Simulation summary

r2SCAN+D3(BJ) run on CaMgSbI (R-3m) (remark: without LO-TO splitting) finished: highest Γ-point phonon frequency = 266 1/cm
HSE06 run on Au2ZnSiTe4 (I-4) finished: electron effective mass m* = 0.06 m0
rev-vdW-DF2 run on Cd4ZnS4Se (R3m) finished: calculated direct band gap = 0.871 eV
LDA run on HfZr2Cu (P4/mmm), -0.8% (001) biaxial strain finished: average DOS within approximately ±0.2 eV of the Fermi level = 0.724 states/eV per atom, mean Fermi speed = 3.014 10⁵ m/s, strain energy = 1.024 meV per atom, half-trace of the in-plane stress tensor (compression negative) = -1.097 GPa